Crystal  System  Method  Remark  Result
clean Ru(0001) surface  reaction [C2F3O2]* + Ru(tmm)(CO)3 → [C2F3O2]Ru(tmm)(CO)2* + CO (Ru(tmm)(CO)3 = tricarbonyl(trimethylenemethane)ruthenium) at a full inhibitor layer of CF3COOH (bound by CF3COOH → C2O2F3* + ½ H2; 6.3 per nm²), supercell area 1.57 nm², p_gas = 10 Pa  transition-state theory on r2SCAN+rVV10  not checked against measurements; a higher saddle may lie on the way; a spectator ligand has slipped on or left its metal; with estimated vibrations  log10 of the net rate per site in s⁻¹ at 150 °C, for this reaction in the absence of competing ones -33.6; log10 of the net rate per site in s⁻¹ at 250 °C, for this reaction in the absence of competing ones -27.5; log10 of the net rate per site in s⁻¹ at 350 °C, for this reaction in the absence of competing ones -23.2
Cu2O(100) with 5.6 bridging OH per nm² (a model of copper's native oxide)  reaction O-[C4H12NSi]* + Hf(NMe2)4 → O-Hf(NMe2)3* + [C4H12NSi]NMe2 (Hf(NMe2)4 = tetrakis(dimethylamido)hafnium) at a full inhibitor layer of bis(dimethylamino)dimethylsilane (bound by SiMe2(NMe2)2 + H* → SiC4H12N* + C2H7N; 1.4 per nm²), 1.43 nm² cell  HSE06-D3(BJ)//r2SCAN+rVV10  not checked against measurements; a higher saddle may lie on the way; an unconfirmed saddle; other bonds change too  ETS − E(separated reactants) 0.89 eV; Ea from the adsorbed state 1.90 eV